Calculated properties

[PBE0-D3(BJ)//ωB97X-D3(BJ)] the gas-phase dissociation WEtCl5 → WCl5 + C2H5 (remark: not checked against measurements): bond dissociation energy at 0 K = 0.91 eV
[r2SCAN-D4//ωB97X-D3(BJ)] VO(NH2)2 → V(NH2)2 + O (gas phase) (remark: not checked against measurements): bond dissociation energy at 0 K = 7.01 eV
[PBE0-D3(BJ)//ωB97X-D3(BJ)] the gas-phase dissociation Zn(tBu)2 → Zn(tBu) + tBu (remark: not checked against measurements): bond dissociation energy at 0 K = 2.18 eV
[B2GP-PLYP-D3(BJ)//ωB97X-D3(BJ)] gas-phase dissociation HfCl3(NEt2) → HfCl2(NEt2) + Cl (remark: not checked against measurements): bond dissociation energy at 0 K = 5.38 eV
[ωB97M-V//ωB97X-D3(BJ)] CHFBr2 → CHFBr + Br (gas phase) (remark: not checked against measurements): bond dissociation energy at 0 K = 2.72 eV
[r2SCAN-D4//ωB97X-D3(BJ)] dissociation of gaseous IrF2(OH) into IrF2 and OH (remark: not checked against measurements): bond dissociation energy at 0 K = 3.07 eV
[r2SCAN-D4//ωB97X-D3(BJ)] WSCl → WCl + S (gas phase) (remark: not checked against measurements): bond dissociation energy at 0 K = 5.66 eV
[r2SCAN-D4//ωB97X-D3(BJ)] gas-phase dissociation AlMe(dmae) → Al(dmae) + CH3, dmae: 2-dimethylaminoethoxo (remark: not checked against measurements): bond dissociation energy at 0 K = 1.91 eV